DFT results

With r²SCAN+U, we obtain for double perovskite WCoCa2O6 a bulk modulus K of 155 GPa.
Calculations on Y3AlN2 (space group P63/mmc) with r²SCAN+rVV10 yield a bulk modulus K of 111 GPa.
With r²SCAN+rVV10, we obtain for SnLa2O2S3 (space group Pnma, no. 62) a bulk modulus K of 72 GPa.
With r²SCAN+rVV10, we obtain for In2BiSe (space group P4/mmm) a bulk modulus K of 56 GPa.
Calculations on Cu3Ho3Sb4 (space group I-43d, no. 220) with r²SCAN yield a bulk modulus K of 85 GPa.
Calculations on Ni8YLi3 (space group R3m, no. 160) with r²SCAN yield a bulk modulus K of 121 GPa.
With r²SCAN, we obtain for Mn6LaGe6 (space group Cmmm, no. 65) a bulk modulus K of 72 GPa.
Calculations on Be2TeSe (space group P-4m2) with r²SCAN+rVV10 yield a bulk modulus K of 69 GPa.
With PBEsol, we obtain for Ni3InN (space group Pm-3m) a bulk modulus K of 210 GPa.
Calculations on CrAlSr2AsO3 (space group P4/nmm, no. 129) with r²SCAN yield a bulk modulus K of 99 GPa.
With r²SCAN+U, we obtain for Ni5Se4O12Br2 (space group P-1, no. 2) a bulk modulus K of 58 GPa.
Calculations on Nb3Ta6Te2S3 (space group P21/m, no. 11) with r²SCAN yield a bulk modulus K of 103 GPa.